| formula | system | theory | remark | result |
|---|---|---|---|---|
| gas-phase reaction Nb((CH3)3CN)(N(CH3)2)3 → NbH((CH3)3CN)(N(CH3)2)2 + CH3NCH2 | - | r2SCAN-D4//PBE0-D3(BJ) | not checked against measurements | enthalpy change for the reaction at 298 K 184.2 kJ/mol |
| ligand-exchange pathway from WO2Cl2 + Zn(C2H5)2 to WO2(C2H5)Cl + Zn(C2H5)Cl in the gas phase | - | PBE0-D3(BJ)//ωB97X-D3(BJ) | not checked against measurements | molar reaction enthalpy Δ_rH at T = 298 K -54.6 kJ/mol |
| gas-phase reaction CHCCHO → CHCCO + H | - | optB88-vdW//PBE0-D3(BJ) | - | enthalpy change for the reaction at 298 K 337.3 kJ/mol |
| gas-phase reaction ZrI3 → ZrI2 + I | - | optB88-vdW//PBE0-D3(BJ) | not checked against measurements; a ground state's spin is unsure | enthalpy change for the reaction at 298 K 364.0 kJ/mol |
| ligand-exchange pathway from MoCl4 + AlH(CH3)2 to MoHCl3 + Al(CH3)2Cl in the gas phase | - | PBE0-D3(BJ)//ωB97X-D3(BJ) | not checked against measurements | molar reaction enthalpy Δ_rH at T = 298 K -65.0 kJ/mol |
| gas-phase reaction HfCl3(NEt2) → HfHCl3 + EtN=CHMe | - | PBE0-D3(BJ) | not checked against measurements | ΔH(298 K) of reaction 218.5 kJ/mol; entropy change of the reaction at 298 K and 1 bar 177 J/(mol K) |
| the gas-phase reaction GeCl3(NMe2) → GeHCl3 + MeN=CH2 | - | r2SCAN-D4//PBE0-D3(BJ) | not checked against measurements | ΔH(298 K) of reaction 120.2 kJ/mol |
| the gas-phase reaction Al(CH3CH(CH2)CH3)2(iPr-amd) → Al(CH3CH(CH3)NC(CH3)NCHCH3)(CH3CH(CH2)CH3)2 + CH3 | iPr-amd: N,N'-diisopropylacetamidinate | r2SCAN+rVV10//PBE0-D3(BJ) | not checked against measurements | enthalpy change for the reaction at 298 K 283.8 kJ/mol |
| gas-phase reaction MoCl5 + Si(OSiH3)3 → MoCl4 + SiCl(OSiH3)3 | second reactant: a molecular model of an E′ centre, which is a threefold Si with an unpaired electron; surface modeled: silica | PBE0-D3(BJ)//ωB97X-D3(BJ) | not checked against measurements | molar reaction enthalpy Δ_rH at T = 298 K -311.4 kJ/mol |
| gas-phase reaction CrCp2 + NH3 → CrCp(NH2) + CpH | - | ωB97M(2)//PBE0-D3(BJ) | not checked against measurements; far from the other functionals; a ground state's spin is unsure | ΔH(298 K) of reaction 176.6 kJ/mol |
| gas-phase oxidative-addition pathway from Ru(CO)3 + N2H4 to Ru(NH2)2(CO)3 | - | PW6B95-D3(BJ)//ωB97X-D3(BJ) | the same calculation in ωB97M-V missed its lab check on transition metals' reaction enthalpies | molar reaction enthalpy Δ_rH at T = 298 K -222.4 kJ/mol |
| gas-phase reaction CH3CHNCH3 → CH3CHNCH2 + H | - | r2SCAN-D4//PBE0-D3(BJ) | not checked against measurements | enthalpy change for the reaction at 298 K 341.9 kJ/mol |